Calculated properties

formula; symmetry; system; functional; remark; E_f [eV]
rhombohedral TiHfCN; R3m; neutral vacancy on the N sublattice, 28-atom supercell, referenced to the pure elements; DFT (r2SCAN); -; 3.3
monoclinic Ge₂SiN₄; P2₁/m; neutral vacancy on the Si sublattice, 28-atom supercell, referenced to the pure elements; PET-OMat-S (machine-learned potential); -; 11.2
Sn2SO3; R-3m; neutral Sn interstitial, 24-atom cell, from the pure elements; DFT (r2SCAN); -; 1.8
trigonal In₃GaP₄; P3m1; neutral vacancy on the P sublattice (site 3 of 8), 48-atom supercell, referenced to the pure elements; DFT (PBEsol); -; 3.1
MnP-type PdSi; Pnma; neutral Pd vacancy, 32-atom cell, Pd-rich; DFT (PBE); -; 2.0
In4GaAs4Sb; Cm; neutral As-on-In antisite (site 2 of 4), 30-atom cell, from the pure elements; PBE+D3(BJ); doubtful: it includes the strain energy of another functional's geometry; 1.7
delta-HfN; -; neutral O at an interstitial site, supercell size: 32 atoms, chemical potential limit: N-rich; DFT (r2SCAN); doubtful: it includes the strain energy of another functional's geometry; -1.1
orthorhombic Ta₂WTiSi₄; Pmm2; neutral Ta on the Ti site, 32-atom supercell, referenced to the pure elements; DFT (LDA); doubtful: it includes the strain energy of another functional's geometry; 0.5
WMoS2Se2; Pm; neutral Mo-on-W antisite (next to 4 S and 2 Se), 24-atom cell, from the pure elements; r2SCAN+rVV10; doubtful: it includes the strain energy of another functional's geometry; -0.3
cubic ZrTi₃N₄; Pm-3m; neutral vacancy on the Zr sublattice, 32-atom supercell, referenced to the pure elements; PET-MAD-S 1.6 (machine-learned potential); -; 3.5
hexagonal WN; P-6m2; neutral vacancy on the W sublattice, supercell size: 36 atoms, chemical potential limit: W-rich; DFT (PBEsol); -; -2.7
trigonal Na₂SeO₃; P321; neutral vacancy on the Na sublattice (site 1 of 3), 36-atom supercell, referenced to the pure elements; vdW-DF-C09; doubtful: it includes the strain energy of another functional's geometry; 4.4
In2AlNP2; P3m1; neutral Al vacancy, 24-atom cell, from the pure elements; DFT (LDA); doubtful: it includes the strain energy of another functional's geometry; 2.7
hexagonal AuZn; P6₃/mmc; neutral vacancy on the Zn sublattice, supercell size: 32 atoms, chemical potential limit: Au-rich; DFT (PBEsol); -; 0.7
PtPdSi; I-4m2; neutral Si-on-Pd antisite, 24-atom cell, from the pure elements; AM05; doubtful: it includes the strain energy of another functional's geometry; 1.8
orthorhombic Hf₃TaSi₈; C222; neutral vacancy on the Si sublattice (next to 4 Hf, 9 Si and 1 Ta), 24-atom supercell, referenced to the pure elements; DFT (r2SCAN); -; 2.1
SiSn; F-43m; neutral Si-on-Sn antisite, 32-atom cell, Sn-rich; PET-OMat-S (machine-learned potential); -; -0.3
tetragonal ThAl₄C₄; I4/m; neutral Th on the Al site, 27-atom supercell, referenced to the pure elements; DFT (PBEsol); -; 2.2
Si5C4Ge; Cm; neutral C vacancy (site 4 of 4), 30-atom cell, from the pure elements; PET-MAD-S 1.6 (machine-learned potential); -; 2.2
alpha-Mg₃Sb₂; -; neutral vacancy on the Mg sublattice (6-fold site), supercell size: 45 atoms, chemical potential limit: Mg-rich; DFT (PBE); doubtful: it includes the strain energy of another functional's geometry; 1.4
hexagonal Li₇Mg; P-6m2; neutral H at an interstitial site, supercell size: 48 atoms, chemical potential limit: Mg-rich; DFT (PBE); doubtful: it includes the strain energy of another functional's geometry; -0.4
rhombohedral HgCdSeTe; R3m; neutral Te on the Se site, 28-atom supercell, referenced to the pure elements; DFT (LDA); doubtful: it includes the strain energy of another functional's geometry; -0.1
monoclinic LiCuO; C2/m; neutral Cu on the Li site (5-fold site), 24-atom supercell, referenced to the pure elements; SevenNet-l3i5 (machine-learned potential); -; 1.7
wurtzite CdO; P63mc; neutral Cd vacancy, under -1% of biaxial strain in the (0001) plane, 36-atom cell, Cd-rich; SCAN; doubtful: it includes the strain energy of another functional's geometry; 5.5
rhombohedral GeSi₅N₈; R-3m; neutral interstitial N, 28-atom supercell, referenced to the pure elements; PET-OMat-S (machine-learned potential); -; 5.2
trigonal Ni₂P; P31m; neutral vacancy on the Ni sublattice (11-fold site), supercell size: 27 atoms, chemical potential limit: P-rich; DFT (LDA); doubtful: it includes the strain energy of another functional's geometry; 0.0
trigonal ZrTi₅N₆; P-3m1; neutral vacancy on the Ti sublattice (site 1 of 3), 48-atom supercell, referenced to the pure elements; DFT (r2SCAN); doubtful: it includes the strain energy of another functional's geometry; 3.4
hexagonal KCaCO₃F; P-6m2; neutral vacancy on the O sublattice, 28-atom supercell, referenced to the pure elements; vdW-DF-cx; -; 4.7
Cd3Zn2S5; Cm; neutral Zn vacancy (site 2 of 2), 30-atom cell, from the pure elements; SevenNet-l3i5 (machine-learned potential); -; 3.5
monoclinic Ge₇Si₃; Cm; neutral vacancy on the Ge sublattice (site 1 of 7), supercell size: 30 atoms, chemical potential limit: Ge-rich; DFT (PBE); doubtful: it includes the strain energy of another functional's geometry; 1.8
rhombohedral Sc₂In₂AlN₅; R3m; neutral Al on the Sc site (site 2 of 2), 40-atom supercell, referenced to the pure elements; DFT (PBEsol); -; 2.0
trigonal WMoS₃Se; P3m1; neutral W on the Mo site, 24-atom supercell, referenced to the pure elements; SevenNet-0+D3(BJ) (machine-learned potential); -; 0.1